Compound & System & Functional & Remark & Quadrupole coupling C_Q of ⁷¹Ga [MHz] \\
\hline
amorphous InGaZnO4 with a low mass density of 5.24 g cm⁻³ & Ga atom (bonded to 4 O at 1.85 to 1.93 Å), defect-free, melt-quenched sample 2 & r2SCAN with semicore states & such values missed their lab check; a learned potential made the glass & -20.2 \\